Computed values

With PET-OMat-S (machine-learned potential), we obtain for HfTi₅Te₁₈ (space group P1) (remark: doubtful: it includes the strain energy of another functional's geometry) an energy of mixing from HfTe3 and TiTe3 in the P21/m structure of 2.157 meV/atom.